First-principles data

RhPdIn2 [Fm-3m], (110) slab by r2SCAN -> specific surface energy 0.97 J m⁻²
TiAl3-type HfGa3, (110) slab by r2SCAN -> specific surface energy 1.53 J m⁻²